* gaseous [(TaF5)2]⁻, doublet, anion of: tantalum pentafluoride dimer: ωB97X-D3(BJ) Ta–Ta interatomic distance 3.430 Å, d_min(Ta–F) 1.878 Å